OH-terminated amorphous InGaZnO₄ (6.9 OH nm⁻²), gain peak (mostly the Si-H stretch of SiH2 bonded to two O; the lower in wavenumber of 2 such) in the infrared difference spectrum (after less before, reacting groups only, field normal to the surface, 20 cm-1 line width) of the step O-H* + O-SiH2(NHtBu)* → (O)2SiH2* + tBuNH2 (earlier: SiH2(NHtBu)2 binds at O-H and loses NHtBu as tBuNH2), 1.2 nm² per periodic cell | r2SCAN+rVV10 (remark: not checked against measurements; one small patch, and a learned potential made the glass; the product may have lower forms) | increase in IIR per cell, reported as one line of the same peak amplitude 14 km/mol
AlN, Sc_{Al}-Nᵢ associate, q = -3 | DFT (r2SCAN) | q_Bader(N) averaged over 2 atoms 2.9 Å from the defect center -2.30 e | Bader charge on a single Al atom at 3.0 Å from the defect centre 2.42 e | Bader charge on a single N atom at 3.0 Å from the defect centre -2.36 e | Bader charge on a single Al atom at 3.3 Å from the defect centre 2.40 e | q_Bader(N) averaged over 2 atoms 3.4 Å from the defect center -2.39 e | q_Bader(Al) averaged over 2 atoms 3.5 Å from the defect center 2.39 e
NbSi₂ (space group P6₂22), Ir diffusion via vacancies, on the Nb sublattice, in a pair with one Nb vacancy | DFT (r2SCAN) (remark: this method missed its lab check; an upper bound) | diffusion activation energy at constant vacancy concentration 4.56 eV
atomic N adsorbed on fluorinated α-Al2O3(0001), with 5.1 terminal F and 5.1 bridging F per nm², at an adsorbate coverage of 0.73 per square nanometre | RPBE-D3//r2SCAN+rVV10 (remark: not checked against measurements; a bond of the surface opens) | ΔE_ads (negative means binding) -0.38 eV | adsorption energy E_ads, with ½ E(N₂) as the adsorbate reference 4.68 eV
a 3-atom Mg cluster on α-cristobalite SiO2(101) with 4.9 F per nm², lowest heaped or upright form | r2SCAN+rVV10 | shortest Mg-Mg internuclear distance in the cluster 3.21 Å | d_min(F_surf) 3.59 Å | net Bader charge of the cluster 0.07 e | μ_spin(cluster), Hirshfeld 0.0 μB | E_adh, frozen free-cluster reference (positive = bound) 0.10 eV
non-crystalline In-Zn oxide of metal composition In:Zn = 2:1, O atom (of a hydroxyl; neighbours In at 2.23 Å (which has 5 O), In at 2.25 Å (5 O), In at 2.29 Å (6 O); H at 0.993 Å; 0.99 Å from the defect) at interstitial H (charge +1; as a hydroxyl; nearest metals Zn at 2.3 Å, In at 2.6 Å, In at 2.7 Å, In at 2.8 Å and In at 3.0 Å), broadening of 1 eV, energy axis shifted so the ZnO peak matches experiment | r2SCAN with a full core hole (remark: such values missed their lab check; a learned potential made the glass) | O K-edge absorption threshold (taken at a cross-section of 0.25 Mb) 533.33 eV | centre of gravity of the oxygen K-edge X-ray absorption spectrum over 528–548 eV 539.42 eV | location of the 1st of 2 maxima in the O K-edge absorption cross-section 536.3 eV | energy of the 2nd of 2 maxima in the oxygen K-edge X-ray absorption spectrum 539.2 eV
atomic F on Al-terminated RuAl(100) with 14.9 F per nm² preadsorbed, slab cell with a surface area of 1.07 nm² | rev-vdW-DF2 (remark: the surface itself rearranges; the layer rearranges into a higher form than its reference, and a lower one may exist) | adsorbate net charge from Bader charge analysis -0.91 e | ΔΦ_ads -0.21 eV | largest harmonic frequency of the adsorbed species 386 cm-1
aqueous AlCl₂(H₂O)-NH₂ + H₃PO₄ reaction (Al–N cleavage, AlN cluster model), pathway with the entering group first bound to the metal, at 1 M etchant with 3 more explicit waters | ωB97M-V/C-PCM//B3LYP-D4 (remark: this method missed its lab check; the change with temperature is unreliable; the metal has fewer neighbors than in many solids, so may react far more easily than its film; the metal may hold too few waters; ωB97M-V's barriers on metals are below measured ones) | base-10 logarithm of the per-bond Eyring rate in s⁻¹ at 80 °C and an etchant concentration of 1 mol L⁻¹ 3.1 | base-10 logarithm of the per-bond Eyring rate in s⁻¹ at 160 °C and an etchant concentration of 1 mol L⁻¹ 5.0
CaF₂ (space group Fm-3m), Auᵢ | DD-RSH-CAM | shortest Au–F bond length, q = +1 2.40 Å
clean Ag(111), ordered monolayer of the sulfonic acid C6H6O3S (R-SO3H → RSO3* + ½ H2, R = phenyl), 2-molecule cell, 4.63 molecules/nm² | optB88-vdW on rev-vdW-DF2 geometries (remark: not checked against measurements; noisy by about 0.05 eV) | work function of the bare surface 4.79 eV
the sublimation Na3(C7H18NSi)3(s) → Na3(C7H18NSi)3(g) (C7H18NSi has SMILES CC(C)(C)[N-][Si](C)(C)C), molecular crystal, space group P-1, 2 formula units per primitive cell, an ordered model of a disordered crystal | rev-vdW-DF2 (remark: this method missed its lab check on differences between like compounds; this functional's sublimation energies depend on the pseudopotentials) | static sublimation energy without vibrational contributions 167.2 kJ mol⁻¹ | ΔH_sub(298 K) estimated as ΔE_static − 2RT 162.3 kJ mol⁻¹ | rigid-molecule static sublimation energy (in-crystal molecular geometry) 176.4 kJ mol⁻¹ | single-molecule energy change on optimisation in vacuo from the solid-state geometry -9.2 kJ mol⁻¹
clean Cu(110), adsorbed product of the step MoCl5 → MoCl4* + Cl*, surface concentration Γ = 0.93 nm⁻² | r2SCAN on r2SCAN+rVV10 geometries (remark: the product may have lower forms) | work function of the adsorbate-covered surface 5.06 eV